DFT results

NiAg3 intermetallic [I4/mmm, No. 139] / DFT-PBE / density: 9.915 g/cm³ / mean distance to the nearest neighbour: 2.821 Å / lattice constant a: 4.024 Å / lattice constant c: 7.907 Å / mean distance from the Ag site to its 12 nearest neighbours: 2.829 Å